Simulation summary

calcium nickel silicide CaNiSi2 (Cmcm) by HISS -> near-Fermi-level density of states (DOS, window half-width ≈ 0.4 eV) 0.235 states/eV per atom
TaNb2MoAs4 (P1) by optPBE-vdW -> volume 17.6 A^3/atom
intermetallic BaGa(100) surface (I4/mmm), 3.7 Å film by rVV10+SOC -> near-Fermi-level density of states (DOS, window half-width ≈ 0.2 eV) 1.540 states/eV per atom
ordered YTe0.5S0.5(11-20) surface (P6_3/mmc), 10.0 Å film by r²SCAN -> γ_surf 1.00 J m-2
MgZn7O8 (C2), neutral O vacancy (site 4 of 4), 32-atom cell by HSE -> calculated largest spacing between adjacent energy levels near the Fermi level 2.619 eV, calculated energy separation between the highest filled and lowest empty states 2.619 eV
titanium sulfide TiS2 (I4_1/amd) by HSE -> calculated energy separation between the highest filled and lowest empty states 0.081 eV
ordered Mg0.2Zn0.8S0.6Te0.4(11-20) surface (R3m), 4.0 Å film by OFR2 (remark: doubtful: it includes the strain energy of another functional's geometry) -> γ_surf 0.25 J m-2
Sr3CaZn2 (P4mm), (110) surface, 8.1 Å film by MACE-MPA-0 (machine-learned potential) -> γ_surf 0.42 J m-2
ordered GeS0.25Te0.75 (Cm), I_Te (site 1 of 4), 1 in 12 by r²SCAN -> a-axis length 23.93 Å, lattice parameter b 8.179 Å, unit-cell edge length c 4.381 Å, average distance from the impurity site to the 6 nearest atoms 3.260 Å, volumetric strain based on volume per atom 0.053 %
intermetallic Sr4Cu2Al3 (C2/m) by GGA-PBEsol -> near-Fermi-level density of states (DOS, window half-width ≈ 0.2 eV) 0.672 states/eV per atom
intermetallic Au5Sn (R32), Re_Au (next to 10 Au and 2 Sn), 1 in 20 by r²SCAN -> near-Fermi-level density of states (DOS, window half-width ≈ 0.4 eV) 0.380 states/eV per atom
potassium scandium thallium iodide KScTl2I6 (R3), Cl_I (site 1 of 2), 1 in 18 by HSE -> ΔE_sub -0.94 eV